Simulation summary

An O atom (bonded to C, and to Zr of the surface) of intact adsorbed CoCp(CO)2 on hydroxylated monoclinic ZrO2(-111), with 4.5 bridging OH per nm² (coverage 0.75 per nm²) was studied in r²SCAN ΔSCF on r²SCAN+rVV10 geometries (remark: its lab check passed, but had no case like this; less sure, as electrons probably drifted into a level that the hole pulls down), where its BE(O 1s) relative to E_vac of the surface prior to adsorption (single-line experimental calibration) equals 538.67 eV, its O 1s binding energy shift relative to the substrate peak equals 4.01 eV and its final-state component of the O 1s CLS (referenced to the substrate line) equals 0.87 eV. A surface O atom (bonded to 4 Ga; 1.6 Å below the adsorbate-free surface's top heavy atom) beside reacted AsH3 (split into AsH2 (on Ga) and H (on O)) on bare β-Ga2O3 (010) surface (coverage 0.73 × 10¹⁴ cm⁻²) was studied in PBEsol ΔSCF on r²SCAN+rVV10 geometries (remark: its lab check passed, but had no case like this; the surface is metastable, as it has a lower form; other products may be lower), where its BE(O 1s) relative to E_vac of the surface prior to adsorption (single-line experimental calibration) equals 536.88 eV and its O 1s binding energy shift relative to the substrate peak equals 0.46 eV. Within r²SCAN ΔSCF on r²SCAN+rVV10 geometries, a surface O atom (bonded to H and 2 La, and to Hf of the adsorbate; 0.1 Å below the adsorbate-free surface's top heavy atom) beside the adsorbed product of the step O-Hf(C5H5)(NMe2)2* + H2O → O-Hf(C5H5)(NMe2)(OH)* + HNMe2 (earlier: HfCp(NMe2)3 binds at O-H and loses NMe2 as HNMe2) on hydroxylated hexagonal La2O3(0001) (10.0 OH/nm²) (coverage 0.83 × 10¹⁴ cm⁻²) (remark: its lab check passed, but had no case like this; one of several forms of this termination; the surface is metastable, as it has a lower form; the product may have lower forms; a little less sure, as it converged slowly) is found to have a BE(O 1s) relative to E_vac of the surface prior to adsorption (single-line experimental calibration) of 534.88 eV. Within r²SCAN ΔSCF on r²SCAN+rVV10 geometries, a surface O atom (bonded to Zn, and to Si of the adsorbate; accepting an H bond from O; 0.6 Å above the adsorbate-free surface's top heavy atom) beside reacted SiHCl3 (split into Cl2HSi (on O) and Cl (on Zn)) on hydroxylated wurtzite ZnO(0001) (5.6 bridging OH/nm²) (coverage 0.92 × 10¹⁴ cm⁻²) (remark: its lab check passed, but had no case like this; the slab has an unscreened polarization field; the slab's own field lowers the top's lines by roughly 0.2 eV against the substrate's; other products may be lower) is found to have a BE(O 1s) relative to E_vac of the surface prior to adsorption (single-line experimental calibration) of 534.17 eV, an O 1s binding energy shift relative to the substrate peak of 0.89 eV and an O 1s CLS in the initial-state approximation, relative to the substrate peak of -0.04 eV. An O atom (in C9H21O3Ti; bonded to C and Ti) of the adsorbed product of the step O-H* + Ti(OiPr)4 → O-Ti(OiPr)3* + iPrOH on chlorinated α-Al2O3(0001) slab with a terminal Cl density of 5.1 nm⁻² and a bridging OH density of 5.1 nm⁻² (coverage 0.73 × 10¹⁴ cm⁻²) was studied in HSE06 ΔSCF on r²SCAN+rVV10 geometries (remark: its lab check passed, but had no case like this; the product may have lower forms), where its BE(O 1s) relative to E_vac of the surface prior to adsorption (single-line experimental calibration) equals 538.51 eV and its O 1s binding energy shift relative to the substrate peak equals 0.44 eV. Within PBEsol ΔSCF on r²SCAN+rVV10 geometries, an O atom (in C6O6W; bonded to C; 4.7 Å above the adsorbate-free surface's top heavy atom) of reacted W(CO)6 (turned into C6H2NO6W (with NH2 from the slab, on Hf)) on aminated m-HfO2(001) with 3.8 bridging NH2/nm² and 3.8 bridging OH/nm² (coverage 0.95 × 10¹⁴ cm⁻²) (remark: its lab check passed, but had no case like this; the surface is metastable, as it has a lower form; other products may be lower) is found to have a BE(O 1s) relative to E_vac of the surface prior to adsorption (single-line experimental calibration) of 537.19 eV and an O 1s binding energy shift relative to the substrate peak of 2.38 eV. Within PBEsol ΔSCF on r²SCAN+rVV10 geometries, an O atom (in CO; bonded to C) of reacted CO (turned into C2H3O (with CH3 from the slab, on Si)) on a-SiO2 capped with 2.1 trimethylsiloxy and 2.1 OH groups per nm² (coverage 0.69 × 10¹⁴ cm⁻²) (remark: its lab check passed, but had no case like this; one small patch, and a learned potential made the glass; the surface is metastable, as it has a lower form; other products may be lower) is found to have a BE(O 1s) relative to E_vac of the surface prior to adsorption (single-line experimental calibration) of 536.60 eV and an O 1s binding energy shift relative to the substrate peak of -0.94 eV. Within PBEsol ΔSCF on r²SCAN+rVV10 geometries, an O atom (bonded to S) of intact adsorbed MeSO3H on adsorbate-free Co(0001) (coverage 1.19 × 10¹⁴ cm⁻²) (remark: its lab check passed, but had no case like this; at best metastable, as a reacted form is lower) is found to have a BE(O 1s) relative to the Fermi edge with single-line experimental calibration of 532.20 eV.